Ni2AlGe in P4/mmm / DFT (r2SCAN) / density of states within about 0.4 eV of the Fermi level: 0.325 states/eV per atom / highest zone-centre vibration of the computed cell: 325.5 cm⁻¹